DFT results

compound	space group	case	theory	calculated energy band gap [eV]
(001)-oriented Mg$_{2}$CuAs$_{2}$O$_{8}$ surface	P-1	12.4 Å thick film	HSE06	4.08